crystal; space group; case; functional; result
ordered Mg0.5Cd0.5S; Pmmn; -; DFT-HSE06; calculated band-gap energy 2.2 eV
Cr3Ni3C2N2; Cm; -; DFT-PBEsol; "reflectivity at 589 nm 57.07 %; real part of the complex refractive index at 589 nm 3.659; imaginary refractive index (589 nm) 3.519; real part of the complex refractive index at 193 nm 1.780; imaginary refractive index (193 nm) 2.078"
nickel silicide (NiSi); Pmmn; Mg incorporated on the Ni sublattice, site fraction 1/16; DFT-PBEsol; density of states within about 0.4 eV of the Fermi energy 0.344 states/eV per atom
Al3Ga5P2Sb6; Pm; -; DFT-r2SCAN; formation energy -0.3 eV atom⁻¹